Calculated properties

crystal  case  theory  remark  result
bare TiN(100) vs. a-SiO<sub>2</sub>, σ(OH) = 4.1 nm⁻²  initial uptake of HfCl4 after the inhibitor (dimethylamino)trimethylsilane (100 Pa; a layer with a one-molecule gap in each cell wherever it stays), precursor supplied at 10 Pa  transition-state theory on rev-vdW-DF2//r²SCAN+rVV10 (no better than guessing on published processes)  this method missed its lab check on sticking probabilities; first steps on ideal surfaces, not a film's selectivity; one patch of a glass that a learned potential made; the slab has a lower form; this approach missed its lab check on selectivity; uptake on SiO2 may be too high; uptake on TiN(100) may be too high  log10(rate on TiN(100) / rate on SiO<sub>2</sub>) at 150 °C 3.1; log10(rate on TiN(100) / rate on SiO<sub>2</sub>) at 250 °C 3.4
the reaction Rh(cyclo[C(CH2)CHCHCHCH])* → Rh* + cyclo[C(CH2)CHCHCHCH]* on Rh(211)  -  optB88-vdW//rev-vdW-DF2  this method puts whole depositions too far uphill  energy change of the surface reaction, each species adsorbed on its own 0.12 eV